Crystal; Case; Functional; Remark; Quadrupole coupling C_Q of ¹⁷O [MHz]; Field-gradient asymmetry η
InGaZnO4 (amorphous); "O atom (neighbours Ga at 1.97 Å (which has 4 O), Zn at 2.03 Å (5 O), In at 2.09 Å (5 O), In at 2.33 Å (4 O); 2.39 Å from the defect) at an O vacancy (charge 0; the missing O was bonded to 1 In, 2 Ga and 1 Zn; nearest metals In at 1.6 Å, Zn at 2.0 Å, Ga at 2.3 Å, Ga at 2.5 Å and Ga at 2.8 Å)"; LAK on r2SCAN geometries; "such values missed their lab check; a learned potential made the glass; the sign means little, as η is near 1"; -1.75; 0.91